Calculated properties

* O2 adsorbed on Ir(211) precovered with 1.6 hfac per nm², 1.82 nm² cell, hfac: hexafluoroacetylacetonate: optB88-vdW//rev-vdW-DF2 (remark: the same calculation in rev-vdW-DF2 missed its lab check on clean surfaces) adsorption energy (negative if bound) -2.73 eV
* substitutional Mg at the Ni site 1.4 Å below the Al-terminated NiAl(100) surface: BEEF-vdW on rescaled rev-vdW-DF2 geometries (remark: the same calculation in rev-vdW-DF2 missed its lab check on pure metals) segregation energy (from the like site 4.3 Å deep, negative if this site is favored) -0.23 eV
* wurtzite GaN [#186], Ga-site Cd complexed with Ga-site Ca, charge -1, spin 1/2, about Cs symmetry, nucleus: Ca with 4 N at 2.21 to 2.25 Å, part of the defect, 2.24 Å from the atom with the most spin: HSE06 quadrupole coupling eQVzz/h of ⁴³Ca -2.46 MHz, field-gradient asymmetry η 0.68, net spin on the atom (in its Voronoi cell) 0.035 electrons, net s spin on the atom (in its PAW sphere) 0.005 electrons, net p spin on the atom (in its PAW sphere) 0.009 electrons, net d spin on the atom (in its PAW sphere) 0.022 electrons
* zinc-blende GaAs [F-43m], Si on As's site next to a vacancy of Ga, charge -1, spin 1/2, about Cs symmetry, nucleus: Si with 3 Ga at 2.40 Å, part of the defect, 4.15 Å from the atom with the most spin: HSE06 (remark: this charge is never the stable one; the isotropic part lacks core polarization) isotropic ²⁹Si hyperfine coupling a -1.56 MHz, axial ²⁹Si hyperfine coupling b (A∥ = a + 2b) 0.77 MHz
* c-Si, substitutional Ge impurity complexed with a substitutional Au impurity, charge 0, spin 3/2, about C3v symmetry, nucleus: Si with 4 Si at 2.35 to 2.36 Å, 6.02 Å from the atom with the most spin, mean of 3 alike: r2SCAN on HSE06 geometries (remark: the ground state is unsure; the isotropic part lacks core polarization) isotropic ²⁹Si hyperfine coupling a -8.09 MHz, axial ²⁹Si hyperfine coupling b (A∥ = a + 2b) -1.49 MHz
* reaction SiH3CH3* → CH3* + SiH3* on Si-terminated CoSi2(111) precovered with 3.4 acac per nm², 1.49 nm² cell, acac: acetylacetonate: rev-vdW-DF2 (remark: this method missed its lab check on clean surfaces' barriers; the layer has a lower arrangement that the search missed; the surface itself rearranges; the layer rearranges into a higher form than its reference, and a lower one may exist; the barrier may be too low, as DFT didn't follow the whole path) energy of the transition state relative to the gas-phase reactant 1.60 eV
* hydroxylated α-cristobalite SiO2(101) (single silanols, 4.9 OH/nm²), band of the O-H stretch of weakly hydrogen-bonded OH bonded to Si (one mode per cell) at the reacting site before the step O-SiMe3* + InMe3 → O-InMe2* + SiMe4 (earlier: SiMe3(NMe2) binds at O-H and loses NMe2 as HNMe2), 1.6 nm² supercell: r2SCAN+rVV10 mean length of the stretching bonds 0.964 Å, Cartesian force constant between the bond's two atoms (along the bond) 48.9 eV/Å², hydrogen-bond length from H to O 2.42 Å
* SiHCl2 adsorbed on the Si-terminated NbSi2(10-12) surface precovered with 13.7 Si atoms/nm², 1.53 nm² surface supercell: RPBE//rev-vdW-DF2 (remark: the same calculation in rev-vdW-DF2 missed its lab check on clean surfaces; the surface itself rearranges; the layer has a lower arrangement that the search missed) formation energy (against HCl(g), SiH4(g) and H2(g)) -1.84 eV, change in adsorption energy from the clean surface (positive if weaker) -0.29 eV